First-principles data

a-Ga-Zn-O (cation ratio Ga:Zn = 5:1), O atom (neighbours Ga at 1.83 Å (which has 5 O), Ga at 1.90 Å (4 O), Zn at 1.99 Å (4 O); 1.79 Å from the defect) at an O vacancy holding one H (charge -1; as H on metal; the missing O was bonded to 2 Ga and 2 Zn; nearest metals Ga at 1.4 Å, Ga at 1.7 Å, Ga at 2.1 Å, Ga at 3.0 Å and Ga at 3.6 Å) | r²SCAN ΔSCF (remark: not checked against measurements; a learned potential made the glass; metals trap two of the electrons, and in HSE06 such forms are almost never as stable as charge +1; without the cell's charged background, about 0.2 eV higher per unit of positive charge) | O 1s core-level binding energy shift relative to the O average in the defect-free film -1.13 eV
dehydrated amorphous SiO2 with strained, exposed Si sites and 1.4 free OH/nm², O atom (bonded to C, and to Si of the surface) of intact adsorbed acetone, θ = 0.69 nm⁻² | HSE06 ΔSCF on r²SCAN+rVV10 geometries (remark: not checked against measurements; one small patch, and a learned potential made the glass; the surface is metastable, as it has a lower form; at best metastable, as a reacted form is lower; less sure, as electrons probably drifted into a level that the hole pulls down) | core-level O 1s binding-energy shift (relative to O bonded to C in gaseous acetone) 2.59 eV
amorphous In-Ga-Zn-O (In:Ga:Zn = 3:1:1), O atom (neighbours Ga at 1.89 Å (which has 5 O), In at 2.03 Å (4 O), In at 2.17 Å (5 O); 2.61 Å from the defect) at an O vacancy (charge +2; the missing O was bonded to 4 In; nearest metals In at 2.4 Å, Ga at 2.4 Å, In at 2.6 Å, In at 2.7 Å and In at 2.7 Å) | HSE06 ΔSCF on r²SCAN geometries (remark: not checked against measurements; a learned potential made the glass; the structure isn't a minimum in HSE06; without the cell's charged background, about 0.2 eV higher per unit of positive charge) | O 1s core-level binding energy shift relative to the O average in the defect-free film 0.88 eV
InGaZnO4 quenched into the amorphous state at 270 K ps⁻¹, O atom (neighbours Ga at 1.80 Å (which has 4 O), Ga at 1.91 Å (5 O), In at 2.18 Å (5 O); 1.93 Å from the defect) at an O vacancy (charge +2; the missing O was bonded to 1 In, 2 Ga and 1 Zn; nearest metals Ga at 2.1 Å, In at 2.2 Å, Ga at 2.3 Å, Zn at 2.4 Å and Ga at 3.6 Å) | r²SCAN ΔSCF (remark: not checked against measurements; a learned potential made the glass; without the cell's charged background, about 0.2 eV higher per unit of positive charge) | O 1s core-level binding energy shift relative to the O average in the defect-free film 1.01 eV
rutile germanium(IV) oxide in P42/mnm, (Va_O–As_Ge) defect complex, charge +1, atom: O with 1 As at 1.90 Å and 2 Ge at 1.90 to 1.97 Å, 1.9 Å from the defect | HSE06 ΔSCF on r²SCAN geometries (remark: such values missed their lab check) | E_B(O 1s) − E_B(O 1s, perfect crystal) 0.35 eV
(110)Si/SiO2 structure, O atom (bonded to 2 Si at 1.62 Å with an angle of 149°; 1.6 Å from the defect's centre; 1.8 Å into the amorphous SiO2 from the interface) at a Si dangling bond (backed by two O and one Si) (charge 0; spin moment 1 μB; 1.4 Å into the amorphous SiO2 from the interface) in a stack | PBEsol ΔSCF on HSE06 geometries (remark: atoms' shifts narrowly missed their lab check; one small model of the interface; the mean of any spin-split line) | core-level shift (CLS) of O 1s from its mean binding energy inside the pristine (defect-free) amorphous SiO2 -0.80 eV
clean (0001) face of Al2O3 in the alpha phase, O atom (bonded to C, and to Al of the surface) of intact adsorbed CF3COOH, θ = 0.73 nm⁻² | HSE06 ΔSCF on r²SCAN+rVV10 geometries (remark: not checked against measurements; at best metastable, as a reacted form is lower; a bond of the surface opens) | O 1s BE shift (reference: O attached to C in CF3COOH vapor) -2.97 eV
SiO2 on the polar faces of GaN, O atom (bonded to 1 H at 0.98 Å, 1 Si at 1.68 Å and 1 Ga at 1.92 Å; bonded to the added H; 2.9 Å into the amorphous SiO2 from the interface at the N face (000-1) of GaN) at interstitial H (charge +1; 3.6 Å into the amorphous SiO2 from the interface at the N face (000-1) of GaN) in a stack | HSE06 ΔSCF (remark: atoms' shifts narrowly missed their lab check; one small model of the interface) | core-level shift (CLS) of O 1s from its mean binding energy inside the pristine (defect-free) amorphous SiO2 1.95 eV
amorphous In-Ga-Zn-O (In:Ga:Zn = 4:2:3), hydroxyl's O at interstitial H (charge +1) | HSE06 ΔSCF on r²SCAN geometries (remark: a learned potential made the glass; without the cell's charged background, about 0.2 eV higher per unit of positive charge; some sites aren't minima in HSE06; some sites include a lasting rearrangement of the glass) | avg. ΔBE(O 1s) (23 sites, vs. mean O BE of the defect-free film) 1.39 eV | lowest of 23 site-resolved oxygen 1s binding-energy shifts, with the oxygen mean in the defect-free film taken as zero 0.62 eV | O 1s binding energy minus its mean over O atoms in the defect-free film, highest of 23 sites 1.98 eV | mean core-level binding-energy shift ΔE_B of O 1s (6 sites bonded to 2 In and 1 Zn, zero at the O average of the defect-free film) 1.34 eV | O 1s core-level shift (CLS) averaged over the 3 sites with 3 In as bonded neighbours and referenced to the mean O binding energy in the defect-free film 1.53 eV | mean core-level binding-energy shift ΔE_B of O 1s (6 sites bonded to 1 In and 2 Zn, zero at the O average of the defect-free film) 1.60 eV
hydroxylated m-HfO2(-111) slab with 2.3 singly coordinated and 2.3 bridge-bonded OH groups per nm² of surface, O atom (bonded to C and Si, and to Hf of the surface; one of 2 alike) of intact adsorbed Si(OEt)4, θ = 0.76 nm⁻² | r²SCAN ΔSCF on r²SCAN+rVV10 geometries (remark: not checked against measurements) | O 1s core-level shift (CLS) referenced to O bonded to C and Si in gas-phase tetraethoxysilane -0.81 eV | initial-state part of the O 1s shift (relative to O bonded to C and Si in gaseous Si(OEt)4) 0.71 eV | final-state (screening) part of the O 1s shift (relative to O bonded to C and Si in gaseous Si(OEt)4) -1.52 eV
HfZrO4 in Pc, Ga on Hf's site next to a vacancy of O, polar orthorhombic phase, Hf and Zr in alternate (001) planes, charge -1, on the O site with 2 Hf at 2.04 to 2.14 Å and 1 Zr at 2.17 Å, atom: O with 1 Ga at 2.14 Å, 2 Zr at 2.17 to 2.22 Å and 1 Hf at 2.23 Å, 2.1 Å from the defect | r²SCAN ΔSCF (remark: such values missed their lab check) | ΔE_B(O 1s) relative to the same site in the perfect lattice -0.53 eV | O 1s BE shift referenced to the mean over O sites in the pristine host -0.31 eV | O 1s initial-state CLS vs. the equivalent site in defect-free bulk -0.26 eV | screening contribution to the O 1s binding-energy shift with respect to the corresponding site in the pristine crystal -0.27 eV
bare Rh(111) surface, O atom (in MoO2; bonded to Mo) of the adsorbed product of the step MoO2Cl* → MoO2* + Cl* (earlier: MoO2Cl2 dissociates at its bond to Cl), θ = 1.01 nm⁻² | r²SCAN ΔSCF on r²SCAN+rVV10 geometries (remark: not checked against measurements; the product may have lower forms) | O 1s core-level shift (CLS) from O bound to Mo in gas-phase MoO2Cl2 after conversion to the vacuum scale by adding the adsorbate-free surface's work function -4.30 eV | initial-state contribution to the oxygen 1s chemical shift from oxygen bonded to molybdenum in MoO2Cl2 vapour, corrected by adding the adsorbate-free substrate's work function -1.43 eV | final-state contribution to the O 1s core-level shift relative to O bonded to Mo in gas-phase MoO2Cl2, with the work function of the adsorbate-free surface added -2.87 eV